Relaxed structures from a DFT study of Ga on Sb's site next to interstitial H in GaSb (F-43m)

They can include metastable forms, forms that only their symmetry keeps from distorting, and reference structures, such as a clean host or a free molecule. Many lattices were held, and may come from another functional. Learned potentials proposed many of the starting structures, and made any amorphous part.

A supercell with the defect (109 Ga, 1 H and 107 Sb atoms, charge -1), relaxed in r2SCAN:
217
Lattice="0.0002 0 -18.3959 18.3976 0 -0.0002 0 -18.3979 0" pbc="T T T"
Ga 6.111 -18.39 -18.39
Ga 3.073 -15.354 -18.389
Ga 9.2 -15.331 -18.392
Ga 6.134 -12.266 -18.392
Ga 3.069 -9.198 -18.394
Ga 15.335 -9.201 -18.394
Ga 0.021 -6.126 -18.379
Ga 15.338 -3.047 -18.38
Ga 12.267 0.001 -18.394
Sb 1.511 -16.861 -16.861
Sb 7.665 -16.865 -16.864
Sb 13.803 -16.864 -16.863
Sb 4.599 -13.8 -16.865
Sb 10.735 -13.797 -16.862
Sb 16.866 -13.803 -16.863
Sb 1.534 -10.734 -16.864
Sb 7.666 -10.729 -16.862
Sb 13.799 -10.733 -16.862
Sb 4.599 -7.658 -16.864
Sb 10.73 -7.664 -16.863
Sb 16.867 -7.664 -16.864
Sb 1.558 -4.576 -16.877
Sb 7.659 -4.596 -16.864
Sb 13.799 -4.597 -16.864
Sb 4.602 -1.55 -16.86
Sb 10.729 -1.532 -16.864
Sb 16.881 -1.506 -16.874
Ga 3.073 -18.389 -15.351
Ga 18.395 -3.068 -15.351
Ga 9.199 -18.394 -15.329
Ga 0.015 -15.325 -15.322
Ga 6.134 -15.331 -15.329
Ga 12.27 -15.334 -15.331
Ga 3.071 -12.266 -15.329
Ga 9.199 -12.265 -15.33
Ga 15.336 -12.269 -15.333
Ga 0.002 -9.2 -15.329
Ga 6.13 -9.194 -15.333
Ga 12.266 -9.199 -15.332
Ga 3.054 -6.126 -15.337
Ga 9.194 -6.128 -15.334
Ga 15.334 -6.13 -15.329
Ga 6.139 -3.051 -15.324
Ga 12.264 -3.066 -15.33
Ga 15.335 -0.012 -15.333
Sb 4.599 -16.864 -13.798
Sb 10.735 -16.863 -13.796
Sb 16.866 -16.864 -13.802
Sb 1.536 -13.789 -13.788
Sb 7.667 -13.797 -13.797
Sb 13.801 -13.799 -13.798
Sb 4.601 -10.729 -13.797
Sb 10.732 -10.731 -13.797
Sb 16.864 -10.734 -13.798
Sb 1.534 -7.666 -13.797
Sb 7.664 -7.662 -13.799
Sb 13.798 -7.665 -13.799
Sb 4.599 -4.596 -13.804
Sb 10.73 -4.599 -13.798
Sb 16.868 -4.595 -13.8
Sb 1.535 -1.529 -13.814
Sb 7.674 -1.529 -13.789
Sb 13.795 -1.532 -13.795
Ga 6.134 -18.394 -12.264
Ga 3.071 -15.331 -12.263
Ga 9.2 -15.332 -12.263
Ga 15.336 -15.336 -12.267
Ga 0.002 -12.263 -12.26
Ga 6.133 -12.265 -12.264
Ga 12.267 -12.267 -12.265
Ga 3.065 -9.198 -12.264
Ga 9.197 -9.198 -12.266
Ga 15.332 -9.2 -12.266
Ga -0.001 -6.133 -12.267
Ga 6.128 -6.128 -12.269
Ga 12.264 -6.133 -12.267
Ga 3.063 -3.06 -12.274
Ga 9.202 -3.064 -12.262
Ga 15.332 -3.067 -12.266
Ga 0.006 -0.003 -12.273
Ga 12.266 0 -12.262
Sb 1.534 -16.865 -10.733
Sb 7.667 -16.863 -10.729
Sb 13.8 -16.864 -10.731
Sb 4.601 -13.797 -10.729
Sb 10.733 -13.798 -10.73
Sb 16.865 -13.8 -10.732
Sb 1.535 -10.733 -10.733
Sb 7.666 -10.731 -10.731
Sb 13.799 -10.733 -10.732
Sb 4.6 -7.664 -10.733
Sb 10.731 -7.665 -10.732
Sb 16.864 -7.667 -10.734
Sb 1.534 -4.597 -10.736
Sb 7.665 -4.599 -10.734
Sb 13.797 -4.6 -10.734
Sb 4.599 -1.532 -10.734
Sb 10.731 -1.531 -10.732
Sb 16.866 -1.532 -10.735
Ga 0.002 -15.333 -9.197
Ga 6.131 -15.334 -9.194
Ga 12.267 -15.334 -9.197
Ga 3.066 -12.265 -9.197
Ga 9.198 -12.267 -9.197
Ga 15.332 -12.269 -9.198
Ga 6.131 -9.199 -9.198
Ga 12.264 -9.201 -9.199
Ga 18.395 -9.21 -9.207
Ga 3.068 -6.13 -9.2
Ga 9.196 -6.133 -9.199
Ga 15.33 -6.135 -9.201
Ga 0.001 -3.066 -9.2
Ga 6.133 -3.066 -9.2
Ga 12.258 -3.069 -9.206
Ga 3.069 0.001 -9.197
Ga 9.201 0 -9.197
Ga 15.336 0.001 -9.198
Sb 4.6 -16.864 -7.661
Sb 10.732 -16.864 -7.663
Sb 16.869 -16.866 -7.662
Sb 1.536 -13.797 -7.666
Sb 7.665 -13.799 -7.663
Sb 13.799 -13.801 -7.664
Sb 4.601 -10.733 -7.664
Sb 10.731 -10.733 -7.665
Sb 16.864 -10.736 -7.666
Sb 1.536 -7.684 -7.683
Sb 7.664 -7.665 -7.665
Sb 13.797 -7.668 -7.666
Sb 4.599 -4.597 -7.664
Sb 10.729 -4.6 -7.667
Sb 16.862 -4.601 -7.67
Sb 1.533 -1.533 -7.666
Sb 7.668 -1.532 -7.669
Sb 13.783 -1.53 -7.68
Ga 0.001 -6.162 -6.16
Ga 15.309 -3.064 -6.154
Ga 0.025 -18.382 -6.123
Ga 3.056 -15.338 -6.126
Ga 9.196 -15.336 -6.127
Ga 15.336 -15.332 -6.127
Ga 0.001 -12.271 -6.13
Ga 6.13 -12.269 -6.127
Ga 12.265 -12.269 -6.132
Ga 3.068 -9.201 -6.128
Ga 9.197 -9.2 -6.132
Ga 15.33 -9.205 -6.133
Ga 6.134 -6.13 -6.129
Ga 12.262 -6.135 -6.134
Ga 9.196 -3.067 -6.132
Ga 3.083 -3.047 -6.126
Ga 6.13 -0.012 -6.129
Ga 12.266 0.001 -6.127
Sb 1.564 -16.878 -4.577
Sb 7.661 -16.864 -4.598
Sb 13.802 -16.866 -4.595
Sb 4.6 -13.803 -4.597
Sb 10.731 -13.8 -4.599
Sb 16.871 -13.804 -4.593
Sb 1.534 -10.736 -4.597
Sb 7.665 -10.733 -4.599
Sb 13.798 -10.737 -4.599
Sb 4.599 -7.663 -4.596
Sb 10.73 -7.667 -4.6
Sb 16.862 -7.671 -4.602
Sb 1.55 -4.646 -4.646
Sb 7.662 -4.595 -4.596
Sb 13.794 -4.602 -4.602
Sb 4.589 -1.507 -4.583
Sb 10.728 -1.531 -4.598
Sb 16.825 -1.513 -4.638
Ga 18.225 -3.244 -3.24
Ga 0.002 -15.356 -3.065
Ga 6.141 -15.325 -3.051
Ga 12.266 -15.333 -3.064
Ga 3.065 -12.275 -3.06
Ga 9.203 -12.263 -3.064
Ga 15.334 -12.271 -3.066
Ga 0.001 -9.202 -3.065
Ga 6.133 -9.2 -3.065
Ga 12.257 -9.21 -3.069
Ga 15.304 -6.161 -3.065
Ga 9.196 -6.133 -3.067
Ga 6.112 -3.068 -3.068
Ga 12.263 -3.066 -3.065
Ga 9.19 -0.003 -3.061
Ga 15.34 -18.382 -3.041
Ga 3.083 -6.126 -3.045
Ga 3 -0.075 -2.973
H 0.785 -2.349 -2.283
Sb 4.601 -16.861 -1.556
Sb 10.73 -16.865 -1.533
Sb 16.886 -16.877 -1.502
Sb 1.536 -13.813 -1.53
Sb 7.675 -13.789 -1.531
Sb 13.796 -13.797 -1.531
Sb 4.599 -10.734 -1.533
Sb 10.73 -10.734 -1.531
Sb 16.866 -10.736 -1.532
Sb 1.532 -7.666 -1.534
Sb 7.666 -7.666 -1.532
Sb 13.78 -7.684 -1.53
Sb 4.585 -4.576 -1.507
Sb 10.727 -4.597 -1.532
Sb 16.819 -4.645 -1.517
Sb 7.649 -1.53 -1.532
Sb 13.797 -1.533 -1.533
Ga 1.748 -1.313 -1.319
Ga 2.997 -2.97 -0.068
Ga 0.093 -0.075 -0.067
Ga 15.337 -15.337 -0.011
Ga 0.006 -12.276 -0.002
Ga 12.266 -12.265 -0.001
Ga 9.199 -9.198 -0.001
Ga 6.126 -6.126 -0.013
Ga 12.263 -6.13 0.001
Ga 9.189 -3.061 -0.003
